Calculated properties

At the G0W0@ωB97X-D3(BJ)//ωB97X-D3(BJ) level, gaseous W(C6H6)(CO)2 (name: (benzene)dicarbonyltungsten) (remark: not checked against measurements) shows a binding energy of occupied level 13, counted from the highest, with levels of like energy grouped of 18.1 eV, a binding energy of occupied level 14, counted from the highest, with levels of like energy grouped of 20.2 eV, a binding energy of occupied level 15, counted from the highest, with levels of like energy grouped of 24.3 eV, a binding energy of occupied level 16, counted from the highest, with levels of like energy grouped of 27.0 eV and a binding energy of occupied level 17, counted from the highest, with levels of like energy grouped of 33.1 eV.